formula; symmetry; theory; result
ZrIrCu4; No. 216; DFT-r2SCAN; "mean Bader charge on zirconium atoms 1.73 e; mean Bader charge on iridium atoms -1.11 e; mean Bader charge on copper atoms -0.15 e"
Mg2IrCu3; No. 166; DFT-r2SCAN; "mean Bader charge on magnesium atoms 1.59 e; mean Bader charge on iridium atoms -2.09 e; mean Bader charge on copper atoms -0.36 e"